Calculated properties

When Mg2LaTaO6 (No. 148) (under an applied pressure of 5 GPa) is calculated with HSE06+BSE (remark: doubtful), the lowest direct exciton binding energy is 1.008 eV, the optical gap (lowest bright exciton) is 5.124 eV, the lowest photon energy hν with α ≥ 10 μm⁻¹ is 4.970 eV, the reflectance at 589 nm is 12.64 % and the 589 nm refractive index is 2.103.